Computed values

Q: What does r2SCAN give for BaIn₄F₁₂ in Im3̄m?
A: The volume is 18.9 Å³/atom.

Q: What does r2SCAN give for Mg₄NiIrIn₂ in P6̄m2?
A: The volume is 18.9 Å³/atom.